{"compound": "wurtzite GaN", "system": "Al_{Ga}–B_{Ga} complex, charge +1, spin 1/2, about Cs symmetry, nucleus: Ga with 4 N at 1.93 to 2.05 Å, 5.23 Å from the atom with the most spin, mean of 2 alike", "method": "r²SCAN on HSE06 geometries", "remark": "the isotropic part lacks core polarization; in a test radical the isotropic part was over 25% off the all-electron value", "gallium-69 contact hyperfine constant [MHz]": -9.77, "anisotropic part (A∥ − a_iso)/2 of the ⁶⁹Ga hyperfine interaction [MHz]": 1.07}
{"compound": "rutile TiO2", "space_group": "P42/mnm", "system": "vacancy of O, charge 0, spin 1, about C1 symmetry, nucleus: O with 3 Ti at 1.87 to 2.00 Å, 9.32 Å from the atom with the most spin", "method": "PBEsol on HSE06 geometries", "remark": "the sign means little, as η is near 1", "¹⁷O C_Q [MHz]": -1.13}
{"compound": "additional lanthanum atom in the amorphous Zr2Al2O7 matrix", "system": "charge: +3, configurational average over supercells", "method": "DFT-r2SCAN", "remark": "a learned potential made the glass", "Q_Bader(La) at the initial minimum of the migration path [e]": 2.20, "M_tot at the migration IS [μB]": 0.0, "minimum La–neighbour separation at the beginning of the migration path [Å]": 2.33, "distortion energy of the amorphous matrix in the initial state of migration [eV]": 4.56}
{"compound": "amorphous InGaZnO_x (In/Ga/Zn molar ratio 1/1/2)", "system": "O atom (neighbours Ga at 1.83 Å (which has 4 O), Zn at 1.92 Å (4 O), Zn at 1.92 Å (4 O); 3.45 Å from the defect) at an O vacancy (charge +2; the missing O was bonded to 4 Zn; nearest metals Zn at 2.2 Å, Zn at 2.5 Å, Zn at 2.6 Å, Ga at 3.3 Å and Ga at 3.6 Å), 1 eV smearing, energy calibration from the experimental ZnO peak position", "method": "LAK with a full core hole on r²SCAN geometries", "remark": "such values missed their lab check; a learned potential made the glass", "oxygen K-edge XAS onset (0.25 Mb cross-section threshold) [eV]": 532.08, "O K-edge absorption centroid position in the 528–548 eV window [eV]": 538.58, "X-ray absorption peak energy E_p (O K edge, 1st of 2 peaks) [eV]": 534.8, "energy of the 2nd of 2 maxima in the oxygen K-edge X-ray absorption spectrum [eV]": 546.8}
{"compound": "amorphous HfSiO4", "system": "reaction Si-O + HBr → Si-Br + H-O of one molecule with one Si-O bond, at one 1.6 Å bond picked for a low transition state and for a low product, with the attacked Si bonded to 4 O, and the leaving O to 2 Si at an angle of 130° to the bond", "method": "PBE0-D3(BJ) on r²SCAN+rVV10 geometries", "remark": "a learned potential made the glass", "calculated E_g(Γ) before the molecule arrives [eV]": 6.72, "calculated reactant-state energy gap of the cell at the Gamma point (molecule alongside) [eV]": 6.73}
{"compound": "amorphous In-Ga oxide (In:Ga = 3:1)", "system": "O atom (bonded to 3 In; to 3 In and 1 Ga without the defect; 1.70 Å from the defect) at an O vacancy (charge +2; the missing O was bonded to 4 In; nearest metals In at 2.1 Å, In at 2.2 Å, In at 2.4 Å, In at 2.6 Å and In at 3.5 Å)", "method": "DFT-r2SCAN", "remark": "not checked against measurements; a learned potential made the glass; the structure isn't a minimum in HSE06; without the cell's charged background, about 0.2 eV higher per unit of positive charge; with the core hole its sign may differ", "initial-state O 1s core-level binding energy shift relative to the O average in the defect-free film [eV]": 0.03, "defect-induced initial-state shift in the O 1s binding energy of the same atom [eV]": -0.40}
{"compound": "ligand exchange reaction [Ir(H2O)6]³⁺ + C2H2N3⁻ → [Ir(C2H3N3)(OH)(H2O)4]²⁺ + H2O in water", "system": "ligand, in any protonation state: 1,2,4-triazole", "method": "LC-ωPBE-D3(BJ)/SMD//B3LYP-D4 with no outer waters", "remark": "the same calculation in ωB97M-V/SMD missed its lab check; the method's mean absolute error on like measurements is 10.4 log units", "base-10 logarithm of the binding constant K at 25 °C": 29.8}
{"compound": "amorphous InGaZnO_x (In/Ga/Zn molar ratio 5/1/3)", "system": "H atom (neighbours Zn at 1.62 Å (which has 3 O), Zn at 1.68 Å (3 O); nearest O at 2.51 and 2.55 Å) at an O vacancy holding one H (charge 0; as H on metal; the missing O was bonded to 1 Ga and 2 Zn; nearest metals Zn at 1.6 Å, Zn at 2.0 Å, Ga at 2.3 Å, In at 3.1 Å and Ga at 3.4 Å)", "method": "DFT-r2SCAN", "remark": "not checked against measurements; a learned potential made the glass; it may ionize in a larger cell; this form is never the stable one in HSE06", "¹H Fermi contact hyperfine coupling [MHz]": 13.4, "principal value of A(¹H) with the smallest magnitude [MHz]": 12.6, "A_mid(¹H) (hyperfine principal value of intermediate magnitude) [MHz]": 12.7, "principal ¹H hyperfine coupling constant of greatest magnitude [MHz]": 15.0}